Computed values

Task: estimate the ωB97M-V//PBE0-D3(BJ) result for gaseous VF.
Answer: ground-state spin multiplicity (2S+1) 5

Task: estimate the r²SCAN result for a Zn atom (neighbours O at 1.97, 1.98 and 2.12 Å; H at 1.60 Å; nearest metal Zn at 2.59 Å; 1.6 Å from the defect) at interstitial H (charge -1; as H on metal; nearest metals Zn at 1.6 Å, Zn at 1.7 Å, In at 2.7 Å, In at 3.4 Å and Ga at 3.6 Å) in amorphous In-Ga-Zn-O (In:Ga:Zn = 5:1:6) (remark: such values missed their lab check; a learned potential made the glass; usually not the lowest form at this charge; includes a lasting rearrangement of the glass).
Answer: ⁶⁷Zn NQCC (C_Q) 29.4 MHz and quadrupolar asymmetry 0.56

Task: estimate the optB88-vdW//r2SCAN+rVV10 result for the reaction N-H* + MoO2Cl2 → N-MoO2Cl* + HCl at a full inhibitor layer of CF3C2H4SH (bound by CF3C2H4SH + NH2* → C3H4SF3* + NH3; 3.4 per nm²), less one molecule per cell, on amorphous Si$_3$N$_4$ with 4.3 NH$_2$ and 4.3 NH per 100 Å² of surface (1.16 nm² of surface per supercell) (remark: not checked against measurements; its edge-sharing tetrahedra may be unusually reactive; one patch of a glass that a learned potential made; the reference layer relaxed to a lower form; the slab has a lower form).
Answer: adsorbed-product state energy with respect to the isolated reactants -0.05 eV and energy of the separated products relative to the separated reactants 0.48 eV

Q: What does ωB97M-V/SMD//B3LYP-D4 give for the first intermediate in the aqueous cleavage of the Si-O bond of SiF3-OB(OH)2 (a cluster model of borosilicate glass) by water (helped by H3PO4) (3 further explicit waters, etchant at 1 mol/L, associative path; at this point: adduct)?
A: The Si-O Wiberg bond order (bond to the leaving group) is 0.66, the IAO charge on the central Si atom is 2.05 e and the IAO charge on the leaving O is -0.87 e.

Task: estimate the r2SCAN+rVV10//rev-vdW-DF2 result for the loss of one H atom from adsorbed N$_2$H$_4$ to the Ir(111) surface, leaving NH$_2$NH* and H* (remark: the same calculation in rev-vdW-DF2 missed its lab check).
Answer: forward activation barrier from the adsorbed reactant 0.74 eV and E$_a$,app (from the gas-phase reactant) -1.26 eV

Task: estimate the RPBE//r2SCAN+rVV10 result for the reaction EtI → C2H4I* + H* (by C-H scission; EtI = iodoethane) on pristine Cu(111) (0.88 nm² of surface per supercell) (remark: r2SCAN+rVV10 missed its lab check on barriers; a lower path may exist).
Answer: E$_{TS}$ − E$_{IS}$, with the adsorbed state as initial state (IS) 1.78 eV and apparent activation energy relative to the separated reactants 1.97 eV

Q: What does ωB97X-D3(BJ) give for gaseous MoOI2⁺ (doublet, cation of: diiodooxomolybdenum)?
A: The ZPVE is 0.134 eV.

Task: estimate the ωB97M-V//ωB97X-D3(BJ) result for gaseous W(OMe)3 (name: trimethoxotungsten).
Answer: electronic energy of the quartet relative to the doublet 0.22 eV

Task: estimate the transition-state theory on HSE06-D3(BJ)//r2SCAN+rVV10 result for the reaction SiH2I2(g) → SiH2I* + I* (dissociative adsorption) at the two atoms of one dimer (bare Si and bare Si) on otherwise Cl-covered Si(001)-2×1 (2.36 nm² cell) (remark: r2SCAN+rVV10 missed its lab check on barriers).
Answer: log10 k (s⁻¹) for barrier crossing from the adsorbed state, 400 °C 11.9, log10 k (s⁻¹) for barrier crossing from the adsorbed state, 600 °C 11.9, log10 k (s⁻¹) for barrier crossing from the adsorbed state, 800 °C 12.0 and log10 k (s⁻¹) for barrier crossing from the adsorbed state, 1000 °C 12.0

Q: What does rev-vdW-DF2 give for monoclinic ZrBr$_4$ (space group P2/c) (remark: has imaginary modes)?
A: The top of the phonon spectrum, neglecting LO/TO splitting is 285 cm⁻¹, the zero-point energy is 0.022 eV per atom and the S$_{vib}$ at 298 K per mole of formula units is 228.2 J/(mol K).

Task: estimate the transition-state theory on ωB97M-V//r2SCAN+rVV10 result for the reaction O-H* + Si(nPr)(OMe)3 → O-Si(nPr)(OMe)2* + MeOH (Si(nPr)(OMe)3 = trimethoxy(propyl)silane) on amorphous Ta2O5 with 4.7 OH per nm² (1.27 nm² cell, gas at 10 Pa) (remark: r2SCAN+rVV10 missed its lab check on sticking probabilities; one patch of a glass that a learned potential made; the saddle may be that of another motion; the slab has a lower form).
Answer: Arrhenius activation energy of the reaction from the adsorbed state at 250 °C 1.28 eV, log10 of the forward rate constant from the adsorbed state (s⁻¹) at 250 °C 0.7 and log10 of the reaction probability at 250 °C -5.2

Q: What does rev-vdW-DF2//r2SCAN+rVV10 give for the reaction Ge2H6(g) + Cl* → GeH3* + GeH3Cl(g) (exchange with a surface group; the two bonds swap partners) at a surface Ge atom next to Ge on Cl-passivated Si(001)-(2×1) (slab model with a 2.36 nm² lateral cell) (remark: not checked against measurements; includes a rearrangement after desorption)?
A: The product desorption energy is -0.15 eV.

Task: estimate the r2SCAN+rVV10//rev-vdW-DF2 result for the reaction CH2CCHCH* → CH2CCHC* + H* on Rh(111) (remark: not checked against measurements; the slab's lower magnetic state isn't used).
Answer: reaction energy E$_{rxn}$, non-interacting separate adsorbates -0.08 eV

Task: estimate the r²SCAN result for phosphorus incorporated on the oxygen sublattice (PO) in m-HfO$_2$ (3-fold Hf-coordinated O site, mean distance 2.08 Å, total magnetic moment 0 μB for q = +7 and 1 μB for q = +6) (remark: it has rearranged away from the named sites; one charge is never the lowest (negative U); an unsure charge correction; such barriers missed their lab check, and real ones can be far lower).
Answer: ΔE$_b$ for e⁻ capture (Marcus), initial charge state +7 0.06 eV

Q: What does r²SCAN give for the Pt-Pt pair (Pt on Ni's site) in NiSi (space group Pnma) (MnP type structure, 96-site supercell, 2.74 Å apart, on lattice sites 2.65 Å apart, sharing 3 host neighbours)?
A: The distance of platinum from its nominal lattice position (lowest of 2 distinct values) is 0.02 Å and the longest of the 2 different Pt off-centering distances d$_{off}$ is 0.08 Å.

Task: estimate the r2SCAN with HSE06 band edges result for copper incorporated on the scandium sublattice (CuSc) in cubic Sc$_2$O$_3$ (at the 8a Wyckoff position, CN = 6 (O), d$_{avg}$ = 2.12 Å, growth conditions most favourable for incorporation, Δμ(Cu) = -0.47 eV, Δμ(Sc) = -8.01 eV, zero = pure element) (remark: not checked against measurements).
Answer: defect formation energy ΔH$_D$,q (q = +2, E$_F$ = E$_V$) -0.06 eV, defect formation energy ΔH$_D$,q (q = +1, E$_F$ = E$_V$) 0.47 eV, defect formation energy ΔH$_D$,q (q = 0, E$_F$ = E$_V$) 1.29 eV, defect formation energy ΔH$_D$,q (q = -1, E$_F$ = E$_V$) 3.57 eV, defect formation energy ΔH$_D$,q (q = -2, E$_F$ = E$_V$) 7.34 eV and E$_{form}$ (E$_F$ at midgap) 0.72 eV

Task: estimate the GGA-PBEsol result for In-substituted wurtzite ZnO (cation-site fraction 4.17%) with compensating cation vacancies (cation-site fraction 2.08%) (cell and ions relaxed to zero stress, single Zn$_{45}$In$_2$O$_{48}$ SQS cell) (remark: not checked against measurements; the gap is narrow, which makes responses unsure).
Answer: electromechanical coupling coefficient k_t² 15.3 %

Q: What does PBE0-D3(BJ)//ωB97X-D3(BJ) give for the gas-phase dissociative ionization e⁻ + GaH2Et → GaH2⁺ + C2H5 + 2 e⁻ (remark: not checked against measurements)?
A: The thermodynamic threshold energy at 0 K is 9.93 eV.

Q: What does ωB97M-V/SMD//B3LYP-D4 give for the transition state in the aqueous cleavage of the Ge-H bond of Ge(SiH3)2(OH)-H (a cluster model of SiGe) by water (3 further explicit waters, in pure water, direct path with no adduct; at this point: Ge-O forms, Ge-H breaks and 2 H transfers)?
A: The Ge-H Wiberg bond order (bond to the leaving group) is 0.21, the IAO charge on the central Ge atom is 0.74 e, the IAO charge on the leaving H is -0.34 e and the Wiberg index of the developing Ge···O bond is 0.58.

Task: estimate the DLPNO-CCSD(T)/CBS//B3LYP-D4 plus ωB97M-V/SMD solvation result for the aqueous cleavage of the Si-Si bond of SiH2(OH)-SiH2PH2 (a cluster model of phosphorus-doped silicon) by water (adduct-free direct route in pure H₂O, 3 explicit waters in addition to the reactants) (remark: this method missed its lab check; the change with temperature is unreliable).
Answer: log10 of the pseudo-first-order Eyring rate constant per bond in s⁻¹ at 80 °C in pure water -5.4 and log10 of the pseudo-first-order Eyring rate constant per bond in s⁻¹ at 160 °C in pure water -3.5

Task: estimate the rev-vdW-DF2 result for magnesium incorporated at one Si lattice site 1.5 Å beneath the CoSi$_2$(111) surface (Si-terminated) (remark: metastable, as the impurity lies lower away from the site).
Answer: height of Mg relative to the top atomic plane of the clean surface -1.41 Å, off-center displacement of Mg 0.05 Å, shortest Mg–Co distance 2.42 Å, shortest Mg–Si distance 2.66 Å, net Bader charge of Mg 1.48 e and largest atomic displacement in the host lattice 0.18 Å

Task: estimate the scalar-relativistic r2SCAN result for the gallium–lead neutral-atom pair in isolation (energetically lowest electronic state obtained).
Answer: excitation energy from the lowest to the next electron configuration found at 0.35 Å 0.01 eV, excitation energy from the lowest to the next electron configuration found at 0.45 Å 0.61 eV, excitation energy from the lowest to the next electron configuration found at 0.5 Å 0.16 eV, excitation energy from the lowest to the next electron configuration found at 0.6 Å 0.74 eV, excitation energy from the lowest to the next electron configuration found at 1 Å 0.46 eV and excitation energy from the lowest to the next electron configuration found at 1.1 Å 0.54 eV

Q: What does PBE0-D3(BJ) give for gaseous [Sc(NCO)3]2?
A: The magnitude of the dipole moment is 0.13 D, the ε$_{HOMO}$ is -8.83 eV, the calculated ΔE$_{HOMO}$-LUMO is 5.80 eV, the zero-point vibrational correction is 214.0 kJ/mol, the absolute entropy at 298 K (standard state) is 686 J/(mol K) and the harmonic frequency of the strongest IR band is 2319 cm⁻¹.

Task: estimate the binary-encounter-Bethe (BEB) theory on Hartree-Fock orbitals with an ωB97M-V threshold result for gaseous SnCl(NMe2) (name: chloro(dimethylamido)tin) (remark: not checked against measurements).
Answer: total electron ionization (EI) cross-section maximum 15.6 Å² and E(σ$_{max}$) for electron-impact ionization 66 eV